1. adsorbed ScCl on Al<sub>3</sub>Sc(111) (mixed Al/Sc termination, N precoverage 12.1 nm⁻²), slab area 1.16 × 10⁻¹⁴ cm² per cell: optB88-vdW//rev-vdW-DF2 (remark: the same calculation in rev-vdW-DF2 missed its lab check on clean surfaces; the surface itself rearranges; the layer has a lower arrangement that the search missed; may include a further rebuilding of the surface) ΔE<sub>f</sub> (vs. Sc(s), HCl(g), H<sub>2</sub>(g)) -5.07 eV, change in E<sub>ads</sub> with respect to the pristine surface (positive = less strongly bound) -2.69 eV
2. reaction Ti(CH3CH(CH3)O)4(NH)* → Ti(CH3CH(CH3)O)3(NH)* + CH3CH(CH3)O* on N/Ti-terminated TiN(100): harmonic transition-state theory on r2SCAN+rVV10//rev-vdW-DF2 (remark: the same calculation in rev-vdW-DF2 missed its lab check on barriers) log10 of the forward rate constant in s⁻¹ at 200 °C 1.4, log10 of the forward rate constant in s⁻¹ at 300 °C 3.4, log10 of the forward rate constant in s⁻¹ at 400 °C 4.8, log10(k<sub>rev</sub>/s⁻¹) at 300 °C, per site at unit coverages 2.9
3. RuO<sub>2</sub> on Ru(0001) with 3.9 preadsorbed O atoms per nm², slab area 1.02 × 10⁻¹⁴ cm² per cell: rev-vdW-DF2 (remark: the layer rearranges into a higher form than its reference, and a lower one may exist) minimum Ru(ads)-Ru(surf) bond distance 2.38 Å, nearest-neighbour O_ads–Ru_surf distance 1.98 Å, maximum Ru-O bond length within the adsorbate 1.87 Å
4. one excess Tl atom in hydrogenated a-SiCN at 39 at.% H, q = +1, midgap Fermi level, mean over the most stable site in each supercell: r2SCAN meta-GGA (remark: not checked against measurements; the glass is a bond-switching model; the glass settled further in some cells) formation energy with μ_Tl = E(bulk Tl) 1.13 eV, formation energy with μ_Tl set to the energy of an isolated Tl atom -0.95 eV
5. Sc-substituted wurtzite AlN (41.7% cation-site substitution), (0001) film, biaxial strain ε = -3%, one quasi-random cation arrangement in an Al<sub>28</sub>Sc<sub>20</sub>N<sub>48</sub> cell: DFT (PBEsol) (remark: not checked against measurements) v<sub>L</sub> along c at constant D 8.66 km/s
6. bond-breaking attack by aqueous H<sub>2</sub>O<sub>2</sub>, whose O–O bond stays intact, on the Al–O bond of the Al-silicate model cluster Al(OH)<sub>2</sub>(H<sub>2</sub>O)–OSi(OH)<sub>3</sub>, microsolvated by 3 additional H2O, etchant at 1 M, associative route (new group binds the metal first), not the lowest identified: PBE0-D3(BJ)/SMD//B3LYP-D4 (remark: this method missed its lab check; the metal has fewer neighbors than in many solids, so may react far more easily than its film; the metal may hold too few waters; ωB97M-V's barriers on metals are below measured ones; forms with a further bridge, which can be much lower, were left out) ΔG‡(25 °C, largest rise from reactants or any earlier minimum) 63.1 kJ mol⁻¹
7. amorphous Si<sub>3</sub>N<sub>4</sub> at coverages of 4.3 NH<sub>2</sub>/nm² and 4.3 NH/nm² after conversion of one N-H* site to N-MoF<sub>5</sub>* by MoF<sub>6</sub> with release of HF, H2 adsorbed, surface cell area 1.16 nm², p = 10 Pa: transition-state theory on rev-vdW-DF2//r2SCAN+rVV10 (remark: not checked against measurements; one patch of a glass that a learned potential made; the precursor's own reaction is doubtful; the slab has a lower form) log10 of the equilibrium fractional coverage of the molecular (non-dissociated) precursor state at 250 °C, ignoring its reactions -7.4
8. PtCu<sub>3</sub> in Pm-3m, (111) CSF, rigid-body shift (1/6)[11-2]: r2SCAN meta-GGA (remark: rough) excess volume per unit fault area, ΔV/A 0.02 Å